DFT (r2SCAN) run on BCuS₃Zn (space group Cc, No. 9) finished: ΔHf = -0.59 eV/atom
DFT (LDA) run on BiHgK (space group P-6m2, No. 187) finished: ΔHf = -0.30 eV/atom
DFT (r2SCAN) run on K₂P₂Pd (space group Cmcm, No. 63) finished: ΔHf = -0.64 eV/atom
r2SCAN+rVV10 run on Ba(OH)₂·H₂O (space group Cm, No. 8) finished: ΔHf = -1.64 eV/atom; vs experimental value: Ba(OH)2(H2O) (phase not stated): formation enthalpy -299 kcal/mol (298 K)
r2SCAN+U run on O₆P₂Sr₃V₂ (space group C2/m, No. 12) finished: ΔHf = -2.35 eV/atom
r2SCAN+rVV10 run on U3ScSb5 (space group P63/mcm) finished: ΔHf = -0.77 eV/atom
DFT (PBEsol) run on L21 GaNbRu₂ finished: ΔHf = -0.50 eV/atom
hybrid DFT (HSE06) run on CoGa₂O₇Sr₂ (space group P-42₁m, No. 113) finished: ΔHf = -2.07 eV/atom
DFT (r2SCAN) run on TiCo3Be2 (space group P-3m1) finished: ΔHf = -0.25 eV/atom
hybrid DFT (HSE06) run on Ca2Os2O7 (space group Fd-3m) finished: ΔHf = -1.82 eV/atom
DFT (r2SCAN) run on Au2In3Sb (space group I-42d) finished: ΔHf = 0.00 eV/atom
hybrid DFT (HSE06) run on BeGeN2 (space group P-4m2) finished: ΔHf = -0.68 eV/atom
r2SCAN+D3 run on H₄Si (space group P2₁3, No. 198) finished: ΔHf = 0.01 eV/atom
r2SCAN+rVV10 run on FeIO (space group Pmmn, No. 59) finished: ΔHf = -1.03 eV/atom
DFT (r2SCAN) run on Ag₅Al₂Fe₃S₁₀ (space group Pm, No. 6) finished: ΔHf = -0.60 eV/atom
r2SCAN+U run on β-Fe₂Mo₃O₁₂ finished: ΔHf = -1.85 eV/atom; vs experimental value: Fe2Mo3O12 (P21/c): formation enthalpy -2937 kJ/mol
DFT (PBE) run on F₆MnRb₂ (space group Fm-3m, No. 225) finished: ΔHf = -2.71 eV/atom
DFT (r2SCAN) run on Cs₃N₃Te (space group Cm, No. 8) finished: ΔHf = -0.61 eV/atom
r2SCAN+D4 run on I₇Nb₃ (space group P-1, No. 2) finished: ΔHf = -0.59 eV/atom
r2SCAN+U run on MoO₆V₂ (space group P2₁/c, No. 14) finished: ΔHf = -2.32 eV/atom
DFT (r2SCAN) run on Na13Ca2U2P3 (space group P-3m1) finished: ΔHf = -0.41 eV/atom
DFT (r2SCAN) run on Cu3Au-type MnPd₃ finished: ΔHf = -0.36 eV/atom
DFT (PBE) run on La3Ni3SiP2 (space group Cmcm) finished: ΔHf = -1.03 eV/atom
r2SCAN+U+rVV10 run on Br₆TcV (space group P-31m, No. 162) finished: ΔHf = -0.77 eV/atom
DFT (r2SCAN) run on Bi₃La₅ (space group P6₃/mcm, No. 193) finished: ΔHf = -1.00 eV/atom
DFT (r2SCAN) run on CuFeKS₂ (space group Cm, No. 8) finished: ΔHf = -0.83 eV/atom
r2SCAN+rVV10 run on As₂Si₄Te₃ (space group P-3, No. 147) finished: ΔHf = -0.07 eV/atom
r2SCAN+U run on MnO₂ (space group Pbca, No. 61) finished: ΔHf = -1.79 eV/atom; vs experimental value: MnO2 (pyrolusite, β, P42/mnm): formation enthalpy -520.03 kJ/mol
r2SCAN+rVV10 run on Br₆Na₂Re (space group P4₂/mnm, No. 136) finished: ΔHf = -0.99 eV/atom
DFT (PBE) run on Cr3Co4N2 (space group P63/mmc) finished: ΔHf = -0.20 eV/atom
DFT (r2SCAN) run on C₂O₆RbSc (space group R-3m, No. 166), spin-paired calculation finished: ΔHf = -2.26 eV/atom
r2SCAN+rVV10 run on CsInSn2Te6 (space group P1) finished: ΔHf = -0.48 eV/atom